{"compound": "Ca2 Rh2 Sb1", "space_group": "C2/c, no. 15", "system": "(100) surface plane, 14.4-Å-thick slab", "method": "optPBE-vdW", "DOS near EF (about ±0.2 eV) [states/eV per atom]": 0.391}
{"compound": "Au1 Ca1 Ga1", "space_group": "Imm2, no. 44", "system": "(100) surface plane, 9.0-Å-thick slab", "method": "DFT-r2SCAN", "DOS near EF (about ±0.2 eV) [states/eV per atom]": 0.470}
{"compound": "VCu2", "space_group": "P6/mmm", "system": "(10-10) surface, 10.7 Å film", "method": "optB86b-vdW", "DOS near EF (about ±0.2 eV) [states/eV per atom]": 0.992}
{"compound": "BaMgAg", "space_group": "I4/mmm", "system": "(100) surface, 11.8 Å film", "method": "DFT-HSE06", "DOS near EF (about ±0.2 eV) [states/eV per atom]": 0.600}
{"compound": "Ti3Nb3Ge2Si", "space_group": "P-62m", "method": "HSE12s", "DOS near EF (about ±0.2 eV) [states/eV per atom]": 0.446}
{"compound": "Y2ScZn", "space_group": "P4mm", "method": "DFT-r2SCAN", "DOS near EF (about ±0.2 eV) [states/eV per atom]": 1.114, "average Fermi velocity [10⁵ m/s]": 2.144}
{"compound": "Co2 Dy1 Ge2", "space_group": "I4/mmm, no. 139", "method": "DFT-HSE06", "DOS near EF (about ±0.2 eV) [states/eV per atom]": 0.236, "spin polarization P close to the Fermi level [%]": -2.13, "highest spin moment of any atom [μB]": 5.052}
{"compound": "Al4 Ge2 Ni1 Y1", "space_group": "R-3m, no. 166", "method": "BEEF-vdW", "DOS near EF (about ±0.2 eV) [states/eV per atom]": 0.197}